Simulation summary

| formula | space group | method | strongest Raman line [cm-1] | strongest Raman line percent of area | strongest Raman line efficiency [×10⁻⁹ per cm per sr] | total Raman efficiency [×10⁻⁹ per cm per sr] | mean electronic permittivity |
|---|---|---|---|---|---|---|---|
| Sr₂Al₆O₁₁ | Pnnm | DFT-r2SCAN | 340 | 11 | 6.4 | 58 | 2.89 |